DFT results

Crystal	Space group	Case	Functional	Remark	Result
amorphous phase of In-Ga-Zn-O with 1:3:2 cation stoichiometry	-	metal with a share of the trapped electrons at an O vacancy holding one H (charge -1; with two electrons trapped on metals)	r²SCAN	such values missed their lab check; a learned potential made the glass; most sites may ionize in a larger cell; some sites include a lasting rearrangement of the glass; most sites are probably less stable than at charge +1	size of the quadrupole coupling C_Q of ⁶⁷Zn (mean over 5 sites where that is Zn) 23.2 MHz; size of the quadrupole coupling C_Q of ⁶⁷Zn (lowest of 5 sites where that is Zn) 11.6 MHz; size of the quadrupole coupling C_Q of ⁶⁷Zn (highest of 5 sites where that is Zn) 44.9 MHz; scatter (1σ) of the size of the quadrupole coupling C_Q of ⁶⁷Zn (over 5 sites where that is Zn) 13.4 MHz
silicon (100)-(2×1) surface with one NH₂ group and one hydrogen atom per dimer and the groups lined up on one side of the row	-	band of the scissor of NH2 bonded to Si (3 modes per cell) at the reacting site after the step N-H* + MoO2Cl2 → N-MoO2Cl* + HCl, 1.2 nm² cell	PBEsol	the product may have lower forms	harmonic wavenumber (intensity-weighted mean) 1496 cm-1
a-Ta₂O₅ with a surface OH coverage of 4.7 per nm²	-	reaction OH* + EtOH → OEt* + H2O (EtOH = ethanol), 1.27 nm² cell, gas at 10 Pa	transition-state theory on ωB97M-V//r²SCAN+rVV10	not checked against measurements; one patch of a glass that a learned potential made; the slab has a lower form	Arrhenius activation energy of desorption of the gaseous product (250 °C) 0.52 eV; log10 of the rate constant of desorption of the gaseous product in s⁻¹ (250 °C) 10.7
amorphous InGaZnO4 with 6.9 OH per nm²	-	reaction O-H* + O-AlEt2* → (O)2AlEt* + C2H6 (later ligand exchange; following O-H* + AlEt3 → O-AlEt2* + C2H6; the grafted Al is bonded to one O and one OH of the surface), 1.16 nm² cell	r²SCAN+rVV10	not checked against measurements; one patch of a glass that a learned potential made	reaction energy (to the separated products, at the best site found) -0.54 eV
PbTe	Fm3̄m	slip by 1/2[1-10] on (110)	r²SCAN	-	slip vector length 4.621 Å
beta-N₄Si₃	P6₃/m	sulfur dopant on a nitrogen site (SN), on the N site with 3 Si neighbours at a mean 1.74 Å, net spin 0 μB at charge -1 and 1 μB at charge -2, in a metastable form at charge -1	HISS	it has rearranged away from the named sites; one charge is never the lowest (negative U); such barriers missed their lab check, and real ones can be far lower	classical capture barrier from the configuration-coordinate curves (electron capture at charge -1) 0.03 eV; Marcus capture barrier (electron capture at charge -1) 0.02 eV
AlNi	Pm3̄m	under a constant hydrostatic pressure of 4 GPa, in tension along [100], other stresses relaxed, stress and strain counted from the hydrostatic state	r²SCAN	past the first instability in r2SCAN	true tensile stress (at 55% tensile strain) 47.8 GPa; true tensile stress (at 57.5% tensile strain) 48.6 GPa; true tensile stress (at 60% tensile strain) 49.1 GPa; true tensile stress (at 62.5% tensile strain) 49.2 GPa; true tensile stress (at 65% tensile strain) 48.9 GPa; true tensile stress (at 67.5% tensile strain) 48.4 GPa
Heusler Pd2ScAl	Fm-3m	-	r²SCAN + SOC + Boltzmann transport	the same calculation in r2SCAN missed its lab check; the phonons aren't converged; the lattice has imaginary phonons at 295 K in one or more functionals	phonon-limited resistivity at 295 K 21.6 μΩ cm; phonon-limited resistivity at 373 K 27.2 μΩ cm; phonon-limited resistivity at 673 K 47.5 μΩ cm
Al₃Y	P6₃/mmc	off-center Cl on Y's site	RPBE + defect scattering theory	not checked against measurements; another form has nearly the same energy	residual resistivity in the dilute limit (averaged over directions) 46.3 μΩ cm per at.%
Ir(111) with adsorbed CH₃C(CH₃)O	-	-	rev-vdW-DF2	this method missed its lab check on binding energies	harmonic free energy of adsorption at 10 Pa (200 °C) 0.62 eV; harmonic free energy of adsorption at 10 Pa (300 °C) 0.91 eV; harmonic free energy of adsorption at 10 Pa (400 °C) 1.20 eV
(101)-oriented alpha-cristobalite SiO₂ with 4.9 Q3 Si-OH surface sites per nm²	-	band of the O-H stretch of hydrogen-bonded OH bonded to Si (the 2nd highest in wavenumber of 3 such; one mode per cell) at the reacting site after the step O-H* + Si(nPr)(OMe)3 → O-Si(nPr)(OMe)2* + MeOH, 1.6 nm² cell	PBEsol	such values missed their lab check in r2SCAN+rVV10; the product may have lower forms	harmonic wavenumber 3327 cm-1
gas-phase reaction Bi(tBu)3 → BiH(tBu)2 + Me2C=CH2	-	-	ωB97M(2)//PBE0-D3(BJ)	not checked against measurements	reaction enthalpy at 298 K 77.3 kJ/mol
bare Cu(111)	-	reaction Hf(NMe2)4 → Hf(NMe2)3* + NMe2* (Hf(NMe2)4 = tetrakis(dimethylamido)hafnium) at a full inhibitor layer of 3-hexyne (bound by hexyne → C6H9* + ½ H2; 2.7 per nm²), 1.48 nm² cell	r²SCAN+rVV10	an unconfirmed saddle	reacting Hf-N distance at the transition state 3.20 Å; reacting Hf-Cu distance at the transition state 4.46 Å; reacting N-Cu distance at the transition state 3.32 Å
freestanding anatase (I41/amd) TiO₂ (101) slab with 4 cation layers	-	at -2% biaxial strain, bare	one-shot HSE06 on r²SCAN+rVV10 orbitals and geometries	not checked against measurements; the k-mesh can miss a band edge	ionisation energy (mean of both faces) 8.39 eV
reaction Cu(dmap)2* → Cu(dmap)* + dmap* on Al-terminated θ-CuAl2(001) precovered with 5.5 CH3 per nm²	-	1.83 nm² cell, dmap: 1-dimethylamino-2-propoxide	harmonic transition-state theory on r²SCAN+rVV10//rev-vdW-DF2	the same calculation in rev-vdW-DF2 missed its lab check on clean surfaces' barriers; the surface itself rearranges; the layer rearranges into a higher form than its reference, and a lower one may exist; may be too fast, as any rise to the separated fragments isn't counted	log10 of the forward rate constant in s⁻¹ (200 °C) 10.0; log10 of the forward rate constant in s⁻¹ (300 °C) 10.4; log10 of the forward rate constant in s⁻¹ (400 °C) 10.7; log10 of the reaction probability per collision from the gas (300 °C, if the layer doesn't block it) 0.0
gaseous Hf(C16H20)(BH4)2 (C16H20 has SMILES CC(C)(c1ccc[cH-]1)C(C)(C)c1ccc[cH-]1)	-	from the crystal with space group P-1, 2 formula units per primitive cell, hypothetical packing copied from the Zr analogue	rev-vdW-DF2	-	dipole moment 6.56 D; mean Hf-C bond length 2.496 Å; mean Hf-B bond length 2.535 Å
initially bare bixbyite In2O3(111), after adsorbing 6.8 HBr per nm²	-	1.78 nm² cell	r²SCAN+rVV10	a rebuilt layer, which a real surface needn't reach; from a provisional projection	mean ICOHP of the intact back bonds to In before the modification (surface O bonded to 1 H of the added atoms) -4.00 eV; mean ICOHP of the intact back bonds to In after the modification (surface O bonded to 1 H of the added atoms) -3.18 eV
Mn at the symmetric Σ3 (111)[11̄0] tilt GB in body-centered cubic Mo	-	1.45 solute atoms per nm²	r²SCAN	this method missed its lab check	segregation energy from its most stable site in bulk Mo (negative if bound) (most stable site) -0.56 eV
TiN(100) (clean surface)	-	reaction [C5H4N]* + RuCp2 → C5H5* + [C5H4N]Ru(C5H5)* (RuCp2 = bis(cyclopentadienyl)ruthenium) at a full inhibitor layer of pyridine (bound by pyridine → C5H4N* + ½ H2; 4.5 per nm²), less one molecule per cell,, 1.78 nm² cell, gas at 10 Pa	transition-state theory on optB88-vdW//r²SCAN+rVV10	not checked against measurements; a structure isn't fully relaxed; from a constrained structure, not a true saddle; the final products' energy is unknown; with estimated vibrations	log10 of the net rate per site in s⁻¹, ignoring competing reactions (150 °C) -69.3; log10 of the net rate per site in s⁻¹, ignoring competing reactions (250 °C) -56.0; log10 of the net rate per site in s⁻¹, ignoring competing reactions (350 °C) -47.0
gaseous Ta(NtBu)(NEt2)	-	name: (tert-butylimido)(diethylamido)tantalum	ωB97X-D3(BJ)	-	shortest Ta-N distance (center to ligand) 1.745 Å; longest Ta-N distance (center to ligand) 1.938 Å; N-Ta-N angle 108 degrees
trivalent silicon defect (neighbors: 2 Ge + 1 O) near the interface of Si-lattice-matched strained Si₀.₇₅Ge₀.₂₅(001) with a HfO₂-on-SiO₂ dielectric	-	0.4 Å into the Si0.75Ge0.25 from interface 4, the lower (001) face of Si0.75Ge0.25 against SiO2, total charge 0, reaction: Si• + HCl → Si-Cl + H	r²SCAN	one path at one site in one model; the released atom ends up bonded, not free; not checked against measurements	forward barrier 0.82 eV
RhCl(PF₃)₂* dissociation to Rh(PF₃)₂* + Cl* at the (111) surface of rhodium	-	-	harmonic transition-state theory on optB88-vdW//rev-vdW-DF2	the same calculation in rev-vdW-DF2 missed its lab check on barriers; it probably has a faster way to split	log10 of the forward rate constant in s⁻¹ (200 °C) 12.3; log10 of the forward rate constant in s⁻¹ (300 °C) 12.5; log10 of the forward rate constant in s⁻¹ (400 °C) 12.5; log10 of the backward rate constant in s⁻¹ (300 °C, per site at unit coverages) 11.8; log10 of the reaction probability per collision from the gas (300 °C) 0.0
t-O₂Zr	-	interstitial lithium (Liᵢ)	DD-RSH-CAM	-	distance from the Li atom to its nearest neighbour, O (charge +1) 1.90 Å; distance from the Li atom to its nearest neighbour, O (charge 0) 1.93 Å
P21/c Hf₀.₅Zr₀.₅O₂ with 6.25% of the cations replaced by Lu and 6.25% by Ta	-	stress-free, one quasi-random Hf14Zr14Lu2Ta2O64 cell	r²SCAN+rVV10	not checked against measurements	shortest edge of the pseudocubic cell 5.111 Å; middle edge of the pseudocubic cell 5.208 Å; longest edge of the pseudocubic cell 5.274 Å
gas-phase reaction Al(iPr)Cl2 → AlCl2 + iPr	-	-	a collision-limit estimate on ωB97M-V//PBE0-D3(BJ)	not checked against measurements	log10 of an upper bound on the high-pressure rate constant in s⁻¹ (200 °C) -15.3; log10 of an upper bound on the high-pressure rate constant in s⁻¹ (300 °C) -9.3; log10 of an upper bound on the high-pressure rate constant in s⁻¹ (400 °C) -5.1
amorphous Al₂O₃ surface at a coverage of 7.2 OH per nm²	-	O atom (bonded to H and C, and to Al of the surface) of intact adsorbed BuOH, coverage 0.90 per nm²	r²SCAN ΔSCF on r²SCAN+rVV10 geometries	one small patch, and a learned potential made the glass; the surface is metastable, as it has a lower form	core-level O 1s binding energy (from the vacuum level of the adsorbate-free surface, calibrated to one measured line) 539.50 eV; core-level O 1s binding-energy shift (relative to the substrate's own line) 3.46 eV; initial-state part of the O 1s shift (relative to the substrate's own line) 2.59 eV; final-state (screening) part of the O 1s shift (relative to the substrate's own line) 0.87 eV
bare Ru(0001)	-	Cl atom (bonded to 3 Ru of the surface) of reacted HfCp2Cl2 (split into C10H10ClHf (on Ru) and Cl (on Ru)), coverage 0.99 per nm²	PBEsol ΔSCF on r²SCAN+rVV10 geometries	not checked against measurements; other products may be lower	core-level Cl 2p3/2 binding-energy shift (relative to Cl bonded to Hf in gaseous HfCp2Cl2, after adding the adsorbate-free surface's work function) -0.02 eV
amorphous phase of In-Ga-Zn-O with 5:1:3 cation stoichiometry	-	O atom (neighbours Ga at 1.84 Å (which has 4 O), In at 2.18 Å (6 O), In at 2.20 Å (6 O), Zn at 2.21 Å (4 O)), defect-free, quenched sample 1	r²SCAN	not checked against measurements; a learned potential made the glass	initial-state O 1s binding-energy shift (relative to its element's mean in the defect-free film) 0.45 eV
loss of one H atom from adsorbed CH₃CH₂CHC to the surface, forming CH₃CHCHC* and H*, on Si-terminated NbSi₂(101̄2)	-	-	optB88-vdW//rev-vdW-DF2	not checked against measurements	reaction energy (each species adsorbed separately) -0.19 eV
180°-twisted (antiparallel) SnSe₂ bilayer whose stacking slides from AbC AcB to AbC BaC	-	at +2% biaxial strain, sites lettered from the bottom, anions in capitals	rev-vdW-DF2	the same calculation in r2SCAN+rVV10 missed its lab check; sensitive to the choice of valence shells	width of a shear domain wall (Frenkel-Kontorova model) 2.63 nm
noncentrosymmetric orthorhombic Pca2₁ polymorph of HfO₂	-	(011) film at +1% biaxial strain, single domain, axis 1 the long one and 3 along the polarization as counted from fluorite	r²SCAN+rVV10	-	clamped-ion piezoelectric constant e33 0.62 C/m²; internal-strain part of the piezoelectric constant e33 -2.09 C/m²; clamped-ion elastic constant C33 444 GPa
gas-phase dissociative ionization e⁻ + MgH(NHMe) → MgH⁺ + NHMe + 2 e⁻	-	-	ωB97M-V//ωB97X-D3(BJ)	not checked against measurements	thermochemical threshold energy at 0 K 10.10 eV